Computed values

According to r²SCAN+rVV10 with HSE06 band edges, Sn on Sb's site in stibioclaudetite (SbAsO3) (P21/c) (in the growth that favours it most) has an energy of defect formation with the Fermi level at the gap centre of 1.37 eV.

At the r2SCAN level, the (110) surface of YNi4As2 (P42/mnm) (ending in Y2As2 over 2 Ni) shows an E_vac − EF of 3.28 eV.